DFT results

According to r2SCAN+rVV10, wurtzite AlN alloyed with Y at 33.3% of the cation sites ((0001) thin film, in-plane biaxial strain +1%, one Al₃₂Y₁₆N₄₈ quasirandom supercell, homogeneous ferroelectric switching along the path through the planar h-BN-like configuration) has a spontaneous polarization (half the charge switched along c) of 99.9 μC/cm², a mean travel of the anions relative to the cations of 1.043 Å and an effective charge of an anion over its travel of -3.02 e.